r2SCAN+rVV10 run on α-cristobalite SiO2(101) with 4.9 single silanols per nm², band of the O-H stretch of hydrogen-bonded OH bonded to Si (2 modes per cell) at the reacting site before the step Hf-O-H* + AlMe3 → Hf-O-AlMe2* + CH4 (earlier: HfCl4 binds at O-H and loses Cl as HCl, then H2O replaces the grafted group's Cl with OH, releasing HCl (three times)), 1.6 nm² cell finished: d_avg of the bonds involved in the stretching mode = 0.983 angstrom, Cartesian IFC between the bonded atoms in the bond direction = 39.5 eV/Å², hydrogen-to-oxygen distance in the hydrogen bond = 1.77 angstrom